First-principles data

clean Mo(110), reaction MoCl5 → MoCl4* + Cl* at a full inhibitor layer of trimethoxy(propyl)silane (bound by Si(nPr)(OMe)3 → SiC5H13O2* + CH2O* + ½ H2; 2.0 per nm²), less one molecule per cell,, 1.54 nm² cell; r²SCAN+rVV10; Bader charge of the reacting Cl atom at the transition state: -0.64 e
Ru(0001) with 1.0 Cl per nm² on its terrace, etch step *Ru + *Cl → RuCl(g) (the Ru is an adatom, and takes Cl from the terrace), 1.01 nm² cell; r²SCAN+rVV10 (remark: a structure isn't fully relaxed); Bader charge of the reacting Cl atom at the transition state: -0.54 e